First-principles data

Within HSE06, Ta_Zr–N_O in baddeleyite (ZrO₂) (charge +1, spin 1/2, on the O site with 3 Zr at a mean 2.09 Å, about C1 symmetry, nucleus: Zr with 6 O at 2.03 to 2.26 Å and 1 N at 2.25 Å, 2.25 Å from the atom with the most spin) (remark: hardly checked against measurements for such a metal; this charge is never the stable one; the isotropic part lacks core polarization) is found to have a ⁹¹Zr anisotropic hyperfine coupling constant b (A∥ = a + 2b) of 0.53 MHz.
Within r2SCAN+rVV10, (0001)-oriented WZ GaN between two shorted SrVO₃(001) electrodes terminated by SrO planes (8 cation planes thick, cubic perovskite SrVO3 strained to fit the film, abrupt single-domain model) (remark: not checked against measurements; an electrode reconstructed; sensitive to spin; carriers spilled into the film in r2SCAN+rVV10, so barriers and fields reflect a pinned band edge, not the interface) is found to have a D (mid-film) of 116.8 μC/cm².
Within HSE06, a Si dangling bond (backed by two Si and one O) with As in place of the Si near the interface of SiO2 on Si0.75Ge0.25(001) strained to Si (0.8 Å into the Si0.75Ge0.25 from interface 2) (remark: one site in one model) is found to have a net spin magnetic moment in charge state -2 of 0.00 μB, an As–Si bond length, the shortest bond of the As atom, in charge state -2 of 2.302 Å and a q_IAO(As), charge state -2 of -0.37 e.
tetragonal ZrO₂:Ti (P42/nmc, Ti at 12.5% of cations) (clamped to the polar phase's (111) plane at 0% biaxial strain, in its own lowest orientation, one quasi-random Zr28Ti4O64 cell) was studied in HSE06 on r2SCAN+rVV10 geometries (remark: not checked against measurements), where its ΔE_HOMO relative to the polar Pca2_1 film, aligned at the anions equals -0.12 eV and its CBO with respect to the polar Pca21 film, aligned at the anions equals 0.13 eV.
An N atom (in CH3N; bonded to C, and to 3 Co of the surface) of the adsorbed product of the step NMe2* → NMe* + CH3* (earlier: NMe2 is adsorbed alone) on bare Co(0001) surface (coverage 1.19 per nm²) was studied in PBEsol ΔSCF on r2SCAN+rVV10 geometries (remark: not checked against measurements; the product may have lower forms), where its core-level N 1s binding-energy shift (relative to N bonded to H and 2 C in gaseous HNMe2, after adding the adsorbate-free surface's work function) equals -2.55 eV.
Within r2SCAN, an O atom (bonded to 1 In, 1 Ga and 1 Zn; 2.66 Å from the defect) at an O vacancy holding one H (charge -1; as H on metal; the missing O was bonded to 1 In and 2 Ga; nearest metals Ga at 1.9 Å, In at 2.0 Å, Ga at 2.5 Å, Zn at 2.7 Å and In at 3.1 Å) in amorphous In-Ga-Zn oxide (In:Ga:Zn = 1:2:1) (remark: such values missed their lab check; a learned potential made the glass; metals trap two of the electrons, and in HSE06 such forms are almost never as stable as charge +1; includes a lasting rearrangement of the glass) is found to have a ¹⁷O quadrupole coupling C_Q (eQV_zz/h) of 2.23 MHz and a η (EFG) of 0.81.
The reaction Si-H + HBr → Si-Br + H2 of one molecule with one Si-H bond in hydrogenated amorphous silicon carbon nitride (SiCN:H) with 21 at.% H (model composition Si₄₆N₃₂C₂₆H₂₈) (at one 1.49 Å bond picked for a low transition state, with the attacked Si bonded to 1 H and 3 C, and the leaving H to 1 Si, before the molecule comes) was studied in r2SCAN+rVV10 (remark: the glass is a bond-switching model), where its attacked-Si Bader charge equals 2.72 e and its atoms-in-molecules (AIM) net charge of the leaving hydrogen equals -0.67 e.
Within PBEsol on HSE06 geometries, Sn on Y's site in cubic Y2O3 (Ia-3) (charge -2, spin 1/2, on the Y site with 6 O at a mean 2.28 Å, about C3 symmetry) (remark: this charge is never the stable one) is found to have a total spin-up minus spin-down population of the O atoms of 0.39 electrons, a total spin-up minus spin-down population of the Sn atoms of 0.38 electrons and a total spin-up minus spin-down population of the Y atoms of 0.23 electrons.